| Crystal | Case | Functional | Remark | ¹³⁹La isotropic hyperfine coupling constant [MHz] | Anisotropic ¹³⁹La hyperfine coupling constant b (A∥ = a + 2b) [MHz] |
|---|---|---|---|---|---|
| A-type lanthanum oxide | lanthanum-site cobalt, charge -2, spin 1, about C1 symmetry, nucleus: La with 7 O at 2.36 to 2.80 Å, 4.02 Å from the atom with the most spin, mean of 2 alike | DD-PBE0 on HSE06 geometries | hardly checked against measurements for such a metal; the isotropic part lacks core polarization | 3.59 | 0.46 |